ScAuAl [P-6m2], treated as non-magnetic / r2SCAN / E_form -0.8 eV per atom
Sb2Te3 [Cmcm] / r2SCAN+D4 / E_form 0.0 eV per atom; vs measured: Sb2Te3 (rhombohedral, R-3m): formation enthalpy -56.5 kJ/mol, or -0.117 eV/atom (298 K)
RbAlTeS [Cc] / HSEsol / E_form -1.2 eV per atom
MnPt(CN)2 [C2/m] / r2SCAN / E_form 0.0 eV per atom
LuAl3Se6 [P622] / r2SCAN+rVV10 / E_form -1.2 eV per atom
Gd3Ir7B2 [R-3m] / r2SCAN / E_form -0.8 eV per atom
RbB2O3F [P-3] / r2SCAN / E_form -2.7 eV per atom
Cs2As4O7 [C2] / r2SCAN / E_form -1.5 eV per atom
RbKMn2As2 [P4mm] / r2SCAN / E_form -0.7 eV per atom
SrCu2ZnO4 [I4mm] / r2SCAN / E_form -1.4 eV per atom
Y2ICl5 [Amm2] / r2SCAN+rVV10 / E_form -2.4 eV per atom
YReIr [Imma], no spin / r2SCAN / E_form -0.6 eV per atom
Ni7Zn [Fm-3m] / r2SCAN / E_form -0.1 eV per atom
Mn2MoGe [I4/mmm] / r2SCAN / E_form 0.0 eV per atom
LaBN2 [R-3c] / r2SCAN+rVV10 / E_form -1.6 eV per atom
GeH4 [P2_12_12_1] / r2SCAN+rVV10 / E_form 0.1 eV per atom
RbKSe [F-43m] / r2SCAN+rVV10 / E_form -1.3 eV per atom
Sb2TeSe [P3m1] / r2SCAN+rVV10 / E_form -0.2 eV per atom
LuO(OH) [Pca2_1] / HSE06 / E_form -2.7 eV per atom
Ba4OI6 [P6_3mc] / r2SCAN+rVV10 / E_form -2.3 eV per atom
Cs5GdS4 [P4_2/nmc] / PBE / E_form -1.3 eV per atom
CaFeO2Cl [C2/m] / r2SCAN / E_form -2.3 eV per atom
CsAuHfSe2S [Cmcm] / r2SCAN+rVV10 / E_form -1.2 eV per atom
CuVI3 [R-3c] / PBE / E_form -0.2 eV per atom
LiRhIn [Pmmm] / r2SCAN / E_form -0.3 eV per atom
Ba3TeO4Cl2 [Amm2] / r2SCAN / E_form -2.5 eV per atom
Rb2CuSbBr6 [I4/m] / HSEsol / E_form -1.1 eV per atom
Mn6Si5 [Ibam] / r2SCAN / E_form -0.3 eV per atom
HgMnWBr7 [C2] / r2SCAN+U+rVV10 / E_form -0.8 eV per atom
Ag5Fe3Al2S10 [Pm] / r2SCAN / E_form -0.6 eV per atom
Ba5In4Te4S7 [Imm2] / r2SCAN+rVV10 / E_form -1.6 eV per atom
U2Be [P6/mmm] / r2SCAN / E_form 0.0 eV per atom